Calculated properties

Compound & Space group & System & Method & Electron affinity [eV] \\
\hline
rhombohedral ordered Cd0.5Zn0.5Se (11-20) surface & R3m, No. 160 & 4.1 Å film & DFT (r2SCAN) & 3.55 \\